Calculated properties

When pyrite-type ZnSe2 is calculated with r2SCAN, the λ (r2SCAN, 0.05 holes/atom) is 0.14, the ω_log (r2SCAN, 0.05 holes/atom) is 14.1 meV, the r2SCAN superconducting transition temperature from anisotropic theory with 0.05 holes per atom is 0.0 K and the SC transition temperature (r2SCAN, hole-doped, 0.05 h⁺/atom) is 0.0 K.

We ran r2SCAN on HfSb (space group P63/mmc) and found that its bulk modulus B0 is 105 GPa.

We ran G₀W₀@r²SCAN on Y3SiS2 (space group Immm) and found that its inelastic lifetime τ of 2 eV electrons in the G0W0 approximation is 6.7 fs, its G0W0 electron inelastic mean free path at 2 eV is 4.1 nm, its G0W0 electron inelastic mean free path at 5 eV is 0.9 nm, its G0W0 hole lifetime at 2 eV is 6.8 fs and its hot-hole inelastic mean free path λh at 2 eV from one-shot GW is 1.81 nm.

We ran r²SCAN+U on La2NiZrO6 (space group P21/c) and found that its phonon mean free path at 50% cumulative lattice thermal conductivity at room temperature (BTE, r2SCAN+U) is 46.5 nm and its four-phonon contribution to the total scattering rate of heat-carrying phonons at room temperature (BTE, r2SCAN+U) is 6.0 %.